First-principles data

wurtzite GaN with Zn on 25% of the cation sites and Ge on 25% of the cation sites, stress-free, one quasi-random Ga24Zn12Ge12N48 cell | r2SCAN+rVV10 | volume per cation site: 22.73 Å³ | c/a ratio: 1.629 | mean internal parameter u: 0.3757